Simulation summary

(112̄0)-oriented CuSr₂Ba surface (space group No. 166), 8.7 Å slab; DFT-HSE06; N(E) within ~0.2 eV of EF 1.118 states/eV per atom